Computed values

PBEsol gives ZrNiAl (P-62m) a formation energy of -0.67 eV/atom. r²SCAN gives TaW5Pt2 (P-4m2) a formation energy of -0.05 eV/atom.